Within MACE-MPA-0 (machine-learned potential), LaSb₂O₄I (P4/mmm) is found to have an average volume per atom of 18.8 Å³/atom.
Within mBJ, rubidium silver bismuth chloride (Fm3̄m) is found to have an effective mass of electrons of 0.50 m₀.
Sn₂Rh (Fm3̄m) was studied in MS2, where its D(E) averaged from about 0.2 eV below to about 0.2 eV above E_F equals 0.368 states/eV per atom and its avg. Fermi velocity v_F equals 8.737 10⁵ m/s.
magnesium metasilicate (P2₁/m) was studied in mTASK, where its effective mass of electrons equals 0.49 m₀.
Within r2SCAN+SOC, LaAcRb₂Se₄ (P2/m) is found to have a computed band gap E_g of 2.60 eV.
Within DFT-LDA, Cu₃Hf₂Sc (P4/mmm) is found to have an average volume per atom of 15.6 Å³/atom.
Within HSE06 hybrid DFT, ZrRhNiCu (Pmmm) (+4.5% uniaxial strain along [001]) is found to have a frequency of the lowest Γ-point optical mode (negative values denote imaginary frequencies) of 129.9 cm⁻¹.
FeMoV₂ (Fm3̄m) was studied in SevenNet-0 (machine-learned potential), where its formation energy from the elements equals -0.07 eV atom⁻¹.
Within DFT (PBEsol), Cu₂MnSiS₄ (Pmn2₁) (remark: without LO-TO splitting) is found to have a highest phonon wavenumber at q = 0 (without LO–TO splitting) of 504 cm⁻¹.
Zn₂SrCs₂Se₂S₂ (C2/m) was studied in DFT (PBEsol), where its polycrystalline longitudinal sound velocity equals 3.284 km s⁻¹, its isotropic aggregate V_S equals 1.882 km s⁻¹ and its Debye temperature Θ_D from the average sound velocity equals 203.6 K.
LiTaO2 (P63/mmc) was studied in LDA (VWN), where its computed band gap E_g equals 1.87 eV.
Nb₂Se₃ (P2₁/m) was studied in PET-OMAD-S (machine-learned potential), where its frequency of the lowest Γ-point optical mode (negative values denote imaginary frequencies) equals 81.98 cm⁻¹.
Within RS-DDH+SOC, ZnNaRbS₂ (C2/c) (under +1.8% shear between [010] and [100]) is found to have a computed band gap E_g of 4.23 eV.
Within HSE06 hybrid DFT, ZnAlGaSe2STe (P1) (remark: without LO-TO splitting) is found to have a highest phonon wavenumber at q = 0 (without LO–TO splitting) of 406 cm⁻¹.
Within r2SCAN meta-GGA, ZnCaSi₂N₄ (I4̄) is found to have an average volume per atom of 11.2 Å³/atom.
Within HSE06 hybrid DFT, Zn₂Si₂PAs₃ (C2) is found to have a computed band gap E_g of 1.82 eV.